Q: What does r²SCAN give for Sb3O4Cl (P2/c)?
A: The Cl 3p PDOS per atom integrated over occupied states is 5.6 and the DOS-weighted average of E − E_VBM over occupied Cl 3p states is -1.85 eV.

Task: estimate the r2SCAN+rVV10 result for InK3P2 (Ibam).
Answer: compression modulus 21 GPa